Simulation summary

We ran PBEsol on the Pd(V) defect in CsCl-type VRu (doped with 12.5% palladium) and found that its electronic DOS in a window of about ±0.4 eV centered on the Fermi energy is 1.361 states/eV per atom.

When La2Rh2Pd (P4/mbm, tetragonal) is calculated with r²SCAN, the electronic DOS in a window of about ±0.2 eV centered on the Fermi energy is 0.423 states/eV per atom.

When HfVO4 (P21/c, monoclinic) is calculated with PBEsol, the volume is 10.3 A^3/atom.

When the neutral v(Hg) defect in HgBiAs (P3m1, trigonal) (27-atom cell, chemical potentials of the pure elements) is calculated with r2SCAN+SOC (remark: doubtful: it includes the strain energy of another functional's geometry), the defect formation enthalpy ΔH_f is 0.15 eV.

When an atomically thin sheet of Zr3NbSe8 (R-3m, rhombohedral) (1 ML) is calculated with r2SCAN+D3(BJ), the mean nearest-neighbor separation is 2.647 angstrom, the distance between the outermost atomic planes is 3.216 angstrom and the lattice constant a is 7.424 angstrom.

When a neutral H interstitial in PbP2O6 (P21/c) (72-atom cell, from the pure elements) is calculated with r²SCAN, the defect formation enthalpy ΔH_f is 2.56 eV.

When Si substituting for Ge in Ca4Ag3Ge (R-3m) (1 in 4) is calculated with PBEsol, the substitution energy E_sub is 0.48 eV.

We ran PBEsol on the neutral v(Mn) defect in MnRhNiGa (F-43m, cubic) (32-atom cell, chemical potentials of the pure elements) and found that its defect formation enthalpy ΔH_f is 0.95 eV.

When the (11-20) surface plane of KZrTe2 (R3m, rhombohedral) (4.1 Å slab) is calculated with PBEsol (remark: doubtful: the cell's symmetry or starting geometry may have kept it from a lower structure), the electronic DOS in a window of about ±0.2 eV centered on the Fermi energy is 0.933 states/eV per atom.

When the neutral In(Rh) defect in RhPd2In4 (I4/mmm, tetragonal) (28-atom cell, chemical potentials of the pure elements) is calculated with r²SCAN, the defect formation enthalpy ΔH_f is 2.15 eV.

When BaCoSi2 (Pmmn, orthorhombic) is calculated with r²SCAN, the volume is 20.2 A^3/atom.

When the neutral v(Ga) defect (site 2 of 3) in Y2RuIr3Ga4 (P-4m2, tetragonal) (30 atoms/cell) is calculated with rMS-RPBEl, the electronic DOS in a window of about ±0.4 eV centered on the Fermi energy is 0.553 states/eV per atom.

When Sr3Mg3CdLa (I4mm, tetragonal) is calculated with PET-MAD-S 1.6 (machine-learned potential), the isotropic shear modulus μ (Hill approximation) is 13.71 GPa, the VRH Young's modulus is 34.50 GPa, the maximum phonon frequency at Γ (simulation cell) is 183.7 cm⁻¹, the E_mix (ref. Sr3Mg4La and Sr3Cd4La, both P4/mmm) is 4.916 meV/atom, the Poisson's ratio (Voigt–Reuss–Hill average) is 0.258 and the polycrystalline P-wave velocity is 3.449 km s⁻¹.

We ran PBEsol on the (110) surface plane of SnGe3 (I-42d, tetragonal) (10.4 Å thick hydrogen-passivated film) and found that its ionization potential (IP) is 4.36 eV.

When a neutral Ti vacancy in Ti6Sn2O (P-3m1) (27-atom cell) is calculated with HSE06, the electronic DOS in a window of about ±0.4 eV centered on the Fermi energy is 0.623 states/eV per atom.

When a neutral Na vacancy (site 2 of 2) in Na2ScCrSe4 (P2/m) (32-atom cell) is calculated with SOGGA11 (remark: doubtful: the moment doesn't fit the electron count, so bands are partly filled on this k-mesh), the theoretical largest energy gap near the Fermi level is 0.668 eV and the theoretical energy gap between occupied and unoccupied states is 0.000 eV.

We ran r2SCAN+rVV10 on the W(Ta) defect (site 1 of 2) in TaIr (Pmma, orthorhombic) (1 of 12 replaced) and found that its electronic DOS in a window of about ±0.4 eV centered on the Fermi energy is 0.682 states/eV per atom.

We ran LDA on Ti4Ru3 (R-3) and found that its theoretical band gap E_g is 0.00 eV.

We ran rSCAN on Mg2HfZrRh2Ga2 (P-4m2, tetragonal) (remark: doubtful: the k-mesh, or the interpolation on it, may be too coarse) and found that its 589 nm reflectivity is 42.84 %, its RI at 589 nm is 2.970 and its extinction coefficient at 589 nm is 2.241.

When SrLaPd2As2 (Imm2) is calculated with SevenNet-0 (machine-learned potential), the incompressibility is 75 GPa.

When Fe4Sb4SeS3 (P1, triclinic) is calculated with r²SCAN, the E_mix (ref. FeSbSe and FeSbS, both P21/c) is 8.002 meV/atom.

When AlGa4N3As2 (P1, triclinic) is calculated with HSE06, the average distance from Al to its 2 nearest neighbors is 1.903 angstrom.

We ran HISS on an atomically thin sheet of Hf2SSe3 (Pmn21, orthorhombic) (2 layers thick) (remark: doubtful) and found that its ionization potential (IP) is 6.48 eV.

We ran HSE06 on the (0001) surface plane of Pd (R-3m, rhombohedral) (4.5 Å slab) and found that its electron work function is 5.19 eV. In experiments on Pd (Fm-3m), the work function is 4.99 eV (Richardson value, thermionic emission).